HSE06 on a learned potential's paths predicts that Vac_Mg migration in MgB9N (space group No. 166) (ion charge: 2, path: the easiest) has a migration energy barrier of 1.12 eV.

r2SCAN on a learned potential's paths predicts that Sr migration by the vacancy mechanism in Sr2IrPd3Sn4 (space group P-4m2) (path: the easiest) has a migration energy barrier of 2.54 eV.